Simulation summary

Within r²SCAN+rVV10, SrLa₅P₆ [C2/m, monoclinic] is found to have a formation enthalpy of -1.7 eV/atom. Li₃PSe₄ [P4̄3m, cubic] was studied in r²SCAN+rVV10, where its formation enthalpy equals -0.9 eV/atom. Tl₂HgNpBr₆ [R3, rhombohedral] was studied in r²SCAN+U, where its formation enthalpy equals -1.2 eV/atom. Within DFT-r2SCAN, YRuIrP₂ [I4̄m2, tetragonal] is found to have a formation enthalpy of -1.1 eV/atom. Within DFT-r2SCAN, Ca₇Y [Fm3̄m, cubic] is found to have a formation enthalpy of 0.1 eV/atom. Within DFT-r2SCAN, La6Rh2Ir [P21/c] is found to have a formation enthalpy of -0.6 eV/atom. Within DFT-r2SCAN, LaAu2GaGe [P4/nmm] is found to have a formation enthalpy of -0.7 eV/atom. Within r²SCAN+rVV10, CuPSe3 [R-3] is found to have a formation enthalpy of -0.1 eV/atom. C₉H₇ClN₂S₂ [P2₁, monoclinic] was studied in r²SCAN+rVV10, where its formation enthalpy equals 0.0 eV/atom. Within DFT-r2SCAN, Sc₃Ru₂Cu [Cmmm, orthorhombic] is found to have a formation enthalpy of -0.5 eV/atom. Within DFT-r2SCAN, ScNb₂Rh₉ [P4/mmm, tetragonal] is found to have a formation enthalpy of -0.6 eV/atom. Within r²SCAN+rVV10, Cs₃Sc₂NpTe₆ [C2/m, monoclinic] is found to have a formation enthalpy of -1.5 eV/atom. ordered Rb₀.₂₅K₀.₅Li₀.₂₅Cl [Cmcm, orthorhombic] was studied in r²SCAN+rVV10, where its formation enthalpy equals -2.2 eV/atom. Within DFT-r2SCAN, GdVOSe₂ [C2/m, monoclinic] is found to have a formation enthalpy of -2.1 eV/atom. Sc₂Al₃Si₂ [C2/m, monoclinic] was studied in DFT-r2SCAN, where its formation enthalpy equals -0.5 eV/atom. PrNi₂In [Pmma, orthorhombic] was studied in DFT-r2SCAN, where its formation enthalpy equals -0.4 eV/atom.